DFT results

We ran r2SCAN+D4 on In3GaP2As2 in P-4m2 (+3% shear strain between [100] and [001]) and found that its calculated smallest direct gap is 0.349 eV.
When cubic perovskite rubidium triiodoplumbate is calculated with SevenNet-l3i5 (machine-learned potential) (remark: without LO-TO splitting), the highest zone-center phonon is 69 cm⁻¹.